Computed values

Task: estimate the DFT-PBEsol result for B2 NbRu.
Answer: DOS within ~0.2 eV of E$_F$ 1.508 states/eV per atom and average electron speed at the Fermi level 3.238 10⁵ m/s